DFT results

formula; space group; method; real permittivity ε′ at 633 nm; imaginary relative permittivity (2nk) at 633 nm
Zr2NiZn3; P63/mmc; DFT (r2SCAN); -5.3; 18